Task: estimate the PBEsol result for neutral V(Al) (5-fold site) in tetragonal Ba2In5Al3 in P-4m2, #115 (30-atom cell, chemical potentials of the pure elements).
Answer: E_form 0.65 eV

Task: estimate the r2SCAN result for neutral Ca(i) in trigonal CaInVF6 in P312, #149 (27-atom cell, chemical potentials of the pure elements) (remark: doubtful: it includes the strain energy of another functional's geometry).
Answer: E_form -3.56 eV